Computed values

With DFT (r2SCAN), we obtain for Au4Pd3Zr2 (C2/m) a formation energy of -0.63 eV/atom. With DFT (r2SCAN), we obtain for LaY2NpO8 (P2/m) a mean Bader charge (La) of 2.15 e, a mean Bader charge (Y) of 2.26 e, a mean Bader charge (Np) of 2.90 e and a mean Bader charge (O) of -1.20 e. Calculations on Cr2RuN (R3m) with DFT (r2SCAN) yield a largest spin moment within a sphere of 2.08 μB. With DFT (r2SCAN), we obtain for Ag3Pt2Pd3 (Immm) a resistivity times mean free path along worst axis of 11.8 ×10⁻¹⁶ Ω m². With DFT (r2SCAN), we obtain for Sn3Rh4Y2 (Cmce) an interband ε2 (3 eV) of 11 and an interband ε2 (5 eV) of 8.5. With DFT (r2SCAN), we obtain for Pa2MnBiO8 (I-4) a calculated least direct gap of 0.62 eV and a calculated band gap with spin-orbit coupling of 0.57 eV. With DFT (r2SCAN), we obtain for AuGdBaS3 (Cmcm) a quadrupole coupling size (Gd) of 186 MHz and a highest NQR line (Gd) of 93.4 MHz. With r²SCAN+rVV10, we obtain for C4H9NO (P21/c) a quadrupole coupling size (N) of 2.79 MHz and a highest NQR line (N) of 2.34 MHz.